Computed values

r2SCAN predicts that La2CrPdAs2O2 (P-4m2, tetragonal) has a magnetic moment of 0.00 μB per atom.

r2SCAN gives La12Cr5C15 (P-62m) a magnetic moment of 0.00 μB per atom.

r2SCAN predicts that Pb2CuUS5 (Cmc21, orthorhombic) has a magnetic moment of 0.00 μB per atom.

r2SCAN predicts that NaCu(IO3)3 (P-1, triclinic) has a magnetic moment of 0.00 μB per atom.

r2SCAN gives Rb2PaOs3O12 (C2) a magnetic moment of 0.00 μB per atom.

r2SCAN gives Ti5P3 (P63/mcm, hexagonal) a magnetic moment of 0.13 μB per atom.

r2SCAN+rVV10 predicts that Cs5USe5 (C2/m, monoclinic) has a magnetic moment of 0.00 μB per atom.

r2SCAN gives Ba3Sr3Ge4 (Amm2, orthorhombic) a magnetic moment of 0.00 μB per atom.

r2SCAN predicts that NaLi2NpCl6 (R3) has a magnetic moment of 0.40 μB per atom.

r2SCAN predicts that EuOs4B4 (P42/n) has a magnetic moment of 0.64 μB per atom.

r2SCAN predicts that MnRuIr2 (I4/mmm, tetragonal) has a magnetic moment of 0.00 μB per atom.

r2SCAN+rVV10 gives TlPdCl6 (C2/m) a magnetic moment of 0.00 μB per atom.

r2SCAN gives YbRu (Pm-3m) a magnetic moment of 0.00 μB per atom.

r2SCAN+U+rVV10 gives KAgCoBr4 (I-4, tetragonal) a magnetic moment of 0.43 μB per atom.

r2SCAN+rVV10 gives La7GaCl12 (R-3, rhombohedral) a magnetic moment of 0.00 μB per atom.

r2SCAN gives LiSnRuO4 (Imma, orthorhombic) a magnetic moment of 0.04 μB per atom.

r2SCAN+U+rVV10 predicts that Ra2CuCl6 (P21/c, monoclinic) has a magnetic moment of 0.11 μB per atom.

r2SCAN predicts that ScNbCr4 (F-43m, cubic) has a magnetic moment of 0.00 μB per atom.

r2SCAN predicts that CeNiP (P63/mmc, hexagonal) has a magnetic moment of 0.34 μB per atom.

r2SCAN gives LuCrOS2 (C2/m) a magnetic moment of 0.60 μB per atom.

r2SCAN predicts that Ni5Rh5Pt2 (C2/m, monoclinic) has a magnetic moment of 0.82 μB per atom.

r2SCAN+U predicts that Co3Fe4(PO4)6 (P-1, triclinic) has a magnetic moment of 0.00 μB per atom.

r2SCAN+U gives Na2CoGa2O6 (C2/m) a magnetic moment of 0.00 μB per atom.

r2SCAN gives SrY2Sn2 (P4/mbm) a magnetic moment of 0.00 μB per atom.